compound & space group & functional & remark & enthalpy of mixing ΔH_mix from the Pca21 end members PtSnSe and PtGeSe [meV per atom] \\
\hline
ordered PtSn0.25Ge0.75Se & P1, no. 1 & r2SCAN0 & doubtful: it includes the strain energy of another functional's geometry & 18.43 \\